Computed values

formula & symmetry & theory & result \\
\hline
cubic YCu$_{3}$Ni$_{4}$O$_{12}$ & Im$\bar{3}$, no. 204 & r²SCAN+U & average QTAIM charge of Y 2.27 e; average QTAIM charge of Cu 1.30 e; average QTAIM charge of Ni 1.48 e; average QTAIM charge of O -1.01 e \\
Na2HoMoO4(PO4) & Ibca & DFT (r2SCAN) & average QTAIM charge of Na 0.91 e; average QTAIM charge of Ho 2.28 e; average QTAIM charge of Mo 2.71 e; average QTAIM charge of P 3.88 e; average QTAIM charge of O -1.34 e \\
tetragonal Mg$_{5}$In$_{4}$Al & P4/mmm, no. 123 & DFT (r2SCAN) & average QTAIM charge of Mg 1.47 e; average QTAIM charge of In -1.44 e; average QTAIM charge of Al -1.60 e \\
monoclinic Y$_{3}$Pd$_{7}$Ge$_{4}$ & C2/m, no. 12 & DFT (r2SCAN) & average QTAIM charge of Y 1.77 e; average QTAIM charge of Pd -0.63 e; average QTAIM charge of Ge -0.21 e \\